DFT results

When the Pd-Ga-Sn compound Pd9Ga2Sn (P4/mmm) is calculated with DFT (r2SCAN), the formation energy per atom is -0.46 eV atom⁻¹. When barium silver phosphide (Ba6AgP) (P-31c) is calculated with DFT (r2SCAN), the formation energy per atom is -0.41 eV atom⁻¹. When the Cr-Ru-Ir compound Cr2Ru5Ir (Amm2) is calculated with DFT (r2SCAN), the formation energy per atom is -0.03 eV atom⁻¹. When calcium yttrium hafnium nitride (CaY2HfN4) (P2/m) is calculated with DFT (r2SCAN), the formation energy per atom is -1.79 eV atom⁻¹.